{"formula": "trigonal CsNiRuBr6", "sg": "P312, No. 149", "case": "99Ru Mössbauer parameters", "xc": "r2SCAN+rVV10", "chemical isomer shift of Ru relative to ruthenium metal [mm/s]": -0.69, "electric quadrupole interaction parameter eQV_zz for ruthenium [mm/s]": -1.41, "electric field gradient (EFG) Vzz at ruthenium nuclei [×10²¹ V/m²]": -18.2, "ruthenium electric field gradient (EFG) asymmetry parameter": 0.38}
{"formula": "hexagonal Sc6RuGe2", "sg": "P-62m, No. 189", "case": "99Ru Mössbauer parameters", "xc": "r²SCAN", "chemical isomer shift of Ru relative to ruthenium metal [mm/s]": 0.30, "electric quadrupole interaction parameter eQV_zz for ruthenium [mm/s]": 0.52, "electric field gradient (EFG) Vzz at ruthenium nuclei [×10²¹ V/m²]": 6.73, "ruthenium electric field gradient (EFG) asymmetry parameter": 0.00}